Compound, System, Theory, Length of the new B-O bond in the product [Å]
"hydroxylated α-cristobalite SiO2(101) (single silanols, 4.9 OH/nm²)", "reaction O-H* + B(NMe2)3 → O-B(NMe2)2* + HNMe2 (first ligand exchange), calculated in a cell of 1.63 square nanometers", r2SCAN+rVV10, 1.42